{"compound": "hexagonal AlN(10-10)/orthorhombic AlGaN2(010) [wurtzite (10-10)]", "method": "r2SCAN+rVV10", "work of separation [J/m²]": 4.61, "shortest distance across [Å]": 1.89, "interface dipole [eV]": -0.39}
{"compound": "cubic CaTe(100)/tetragonal SrO2(001)", "method": "r2SCAN+rVV10", "work of separation [J/m²]": 0.40, "shortest distance across [Å]": 2.48, "interface dipole [eV]": 1.06}